DFT results

According to r2SCANh, Ag16Ga7AlB8S32 (space group I-4, no. 82) has a formation enthalpy of -0.5 eV per atom.